[DFT-r2SCAN] tetragonal barium peroxide, (001)-oriented surface, 13.7 Å film: mean NN distance = 1.878 angstrom, slab thickness between the outermost nuclei = 11.76 angstrom, min. internuclear distance = 1.479 angstrom
[DFT-PBEsol] trigonal Co2NiSi6 (P-3m1), (11-20)-oriented surface, 5.7 Å film: mean NN distance = 2.288 angstrom, slab thickness between the outermost nuclei = 3.845 angstrom, min. internuclear distance = 2.272 angstrom
[DFT-PBEsol] LaCu2 (P6/mmm), (11-20) surface, 4.3 Å film: mean NN distance = 2.595 angstrom, slab thickness between the outermost nuclei = 2.103 angstrom, min. internuclear distance = 2.428 angstrom
[DFT-PBE] 2H-zinc sulfide, (11-20)-oriented surface, 7.7 Å film: mean NN distance = 2.293 angstrom, slab thickness between the outermost nuclei = 6.035 angstrom, min. internuclear distance = 2.265 angstrom
[DFT-PBEsol] CuPt-ordered Ga2AsSb (R3m), (11-20)-oriented surface, 4.2 Å film: mean NN distance = 2.458 angstrom, slab thickness between the outermost nuclei = 2.893 angstrom, min. internuclear distance = 2.402 angstrom
[DFT-PBEsol] tetragonal LaFe2P2 (I4/mmm), (101)-oriented surface, 3.6 Å film (remark: doubtful): mean NN distance = 2.320 angstrom, slab thickness between the outermost nuclei = 2.489 angstrom, min. internuclear distance = 2.158 angstrom
[DFT-PBE] orthorhombic WGeSi (Cmcm), (001)-oriented surface, 11.6 Å film: mean NN distance = 2.572 angstrom, slab thickness between the outermost nuclei = 9.901 angstrom, min. internuclear distance = 2.517 angstrom
[rev-vdW-DF2] orthorhombic carbon (Fmmm), two-dimensional structure, 4 layers: mean NN distance = 1.423 angstrom, thickness d from the bottommost to the topmost atom = 10.02 angstrom, mean interlayer distance = 3.339 angstrom
[rev-vdW-DF2] trigonal Ge2SbBiS5 (P3m1), two-dimensional structure, 2 layers: mean NN distance = 2.710 angstrom, thickness d from the bottommost to the topmost atom = 28.38 angstrom, mean interlayer distance = 15.53 angstrom
[DFT-PBEsol] Ca2N (R-3m), (11-20) surface, 3.6 Å film: mean NN distance = 2.182 angstrom, slab thickness between the outermost nuclei = 1.902 angstrom, min. internuclear distance = 2.182 angstrom
[DFT-PBEsol] orthorhombic CoNiAl2 (Pmc21), (010)-oriented surface, 14.8 Å film: mean NN distance = 2.350 angstrom, slab thickness between the outermost nuclei = 14.26 angstrom, min. internuclear distance = 2.228 angstrom
[DFT-PBE] tetragonal SnGeO4 (I41md), (110)-oriented surface, 7.0 Å film: mean NN distance = 1.908 angstrom, slab thickness between the outermost nuclei = 6.724 angstrom, min. internuclear distance = 1.823 angstrom